{"formula": "barium metagermanate", "sg": "R3̄", "case": "under biaxial strain of +1% in the (112̄0) plane, other dimensions fixed", "xc": "r²SCAN", "calculated min. direct gap [eV]": 4.213}